Calculated properties

1. rutile vanadium(IV) oxide: rev-vdW-DF2 net spin moment 0.33 Bohr magnetons per atom
2. Cr2SbBr2I (space group Pmm2), sheet, 1 layer: LDA net spin moment 1.11 Bohr magnetons per atom